DFT results

gas-phase ion-pair formation e⁻ + GaCl(NMe2)2 → GaCl(NMe2)⁻ + NMe2⁺ (rearranged) + e⁻; r²SCAN-D4//ωB97X-D3(BJ) (remark: not checked against measurements); thermodynamic threshold (T = 0 K) 6.54 eV
rock salt MgO, Sc-Ti pair (Sc_{Mg}–Ti_{Mg}), charge 0, spin 3/2, about C2v symmetry, nucleus: Sc with 6 O at 2.12 to 2.22 Å, part of the defect, 2.71 Å from the atom with the most spin; PBEsol on HSE06 geometries (remark: not checked against measurements); e²qQ/h of ⁴⁵Sc -0.64 MHz
C54 TiSi₂ with Mg substituted on Si sites at the (131) twin boundary, 0.73 nm² of boundary area per solute atom, cell axes in order of increasing length a, b, c; RPBE (remark: not checked against measurements); energy of the solute at its most stable segregation site minus that on a substitutional site in bulk TiSi₂ -0.65 eV
bare bixbyite Y2O3(111), O atom (in C5HF6O2; bonded to C, and to 2 Y of the surface) of reacted hexafluoroacetylacetone (enol) (split into C5HF6O2 (on Y) and H (on O)), coverage 0.52 per nm²; r²SCAN ΔSCF on r²SCAN+rVV10 geometries (remark: its lab check passed, but had no case like this; other products may be lower; less sure, as electrons probably drifted into a level that the hole pulls down); O 1s binding energy (referenced to the vacuum level of the adsorbate-free surface, calibrated to one measured line) 537.43 eV; ΔBE(O 1s) vs. the substrate peak 3.62 eV; final-state (screening) contribution to the O 1s binding energy shift from the substrate line 0.60 eV
tetragonal TiPbO₃, interstitial Mn atom; r2SCAN; Q_Bader(Mn), q = +3 1.62 e; Q_Bader(Mn), q = +2 1.33 e; Q_Bader(Mn), q = +1 1.27 e
Si₂Cl₆ adsorption on clean P6_3mc ZnO(10-10), coverage 0.75 per nm², reacted: split into Si2Cl5 (on O and Zn) and Cl (on Zn), 1 Si-Cl bond opened; HSE06-D3//r²SCAN+rVV10 (remark: not checked against measurements; other products may be lower); adsorption energy of the reacted state relative to the gas-phase molecule (negative if exothermic) -4.20 eV
amorphous oxide of In and Zn in the atomic ratio 1:5, Zn atom (bonded to 4 O; 3.71 Å from the defect) at an O vacancy with one H 3.5 Å away (charge -1; as H on metal; the missing O was bonded to 1 In and 3 Zn; the metals nearest to the vacant site are In at 1.6 Å, Zn at 1.9 Å, Zn at 2.6 Å, Zn at 2.6 Å and Zn at 3.0 Å); r2SCAN (remark: such values missed their lab check; a learned potential made the glass; metals trap two of the electrons, and in HSE06 such forms are almost never as stable as charge +1; includes a lasting rearrangement of the glass); ⁶⁷Zn C_Q -23.5 MHz; quadrupole asymmetry parameter η 0.81
lone rhodium adatom at an A step on Rh(111) whose edge has tin in every second site; transition-state theory on PBEsol (remark: the same calculation in r2SCAN+rVV10 missed its lab check on barriers; the added element's arrangement is assumed; the prefactor is assumed, and may be tenfold off; only a scale, as the barrier is under 3 kT); on-terrace surface-diffusion hopping rate per path at 400 °C 3.9e+11 s⁻¹
clean (2×2)-reconstructed InP(111)A surface, reaction AsH3(g) → AsH2* + H* (dissociative adsorption; AsH2 goes to the In atom and H to the P atom) at two bonded surface atoms (bare In and bare P), 1.80 nm² surface cell; r²SCAN+rVV10 (remark: not checked against measurements); ΔE_ads before reaction (negative if bound) -0.39 eV; reaction energy ΔE, separated reactants → product -0.86 eV
aqueous conversion of [Hf(H3SiO4)2(OH)3(H2O)]⁻ (octahedral, singlet, ligand bound by 2 O, protonated at O ×6) to [Hf(H3SiO4)2(OH)3]⁻ (trigonal bipyramidal, singlet, ligand bound by 2 O, protonated at O ×6), balanced by liquid water; ligand, in any protonation state: silicate; ωB97M-V/SMD//B3LYP-D4 with no outer waters (remark: not checked against measurements); standard Gibbs energy difference (products − reactants) at 25 °C 19.4 kJ mol⁻¹
Si–N bond cleavage by aqueous H₂F₃⁻ in the silicon nitride cluster model Si(OH)F₂-NHSiH₃, 3 extra explicit H2O, [etchant] = 1 M, associative pathway; B3LYP-D4/C-PCM (remark: this method missed its lab check; ωB97M-V's Si-N barriers are far below those from measured etch rates); free energy difference at 25 °C between the two points that fix the ωB97M-V barrier (upper minus lower) 32.8 kJ mol⁻¹
diamond-cubic Ge (space group Fd-3m, No. 227), Pt on a lattice site, at the measured lattice, charge +1, spin 1/2, about C3v symmetry, nucleus: Ge with 1 Pt at 2.41 Å and 3 Ge at 2.44 to 2.48 Å, 2.41 Å from the atom with the most spin, mean of 3 alike; DD-PBE0 on HSE06 geometries (remark: sensitive to the k-mesh); spin-up minus spin-down electron count in the atom's Voronoi cell 0.035 electrons